First-principles data

| Compound | Space group | System | Theory | Result |
|---|---|---|---|---|
| monoclinic KBiO2 | C2/c | +3% equibiaxial strain in (010) | PET-MAD-S 1.6+D3(BJ) (machine-learned potential) | energy difference ΔE with respect to the unstrained lattice 10.44 meV atom⁻¹; average in-plane stress (tensile positive) 2.944 GPa |
| monoclinic Pb3SnS4 | C2/m | -0.75% equibiaxial strain in (001) | DFT (r2SCAN) | average volume per atom 25.9 Å³/atom |